Calculations on a (001)-oriented surface of Sr$_2$Zn$_4$Ga$_3$Sn [P-4m2, no. 115] (Sr-terminated, with Ga beneath) with DFT (r2SCAN) yield a work function Φ of 2.36 eV.
With DFT (r2SCAN), we obtain for a (311)-oriented surface of magnetite (ferrosoferric oxide) (terminated by 3 O (out of 4 O), with Fe beneath) a work function Φ of 4.87 eV. Experimentally, Fe3O4 (magnetite, Fd-3m) has a work function of 5.2 eV (approximate value).